DFT results

Cd2InSbO6 [R3], +2.25% uniaxial strain along [0001]
functional: TASK
calculated band gap: 2.1 eV

CdPd3 [#221], cell parameters taken from Pd3In
functional: WC
density of states within about 0.2 eV of the Fermi level: 0.963 states/eV per atom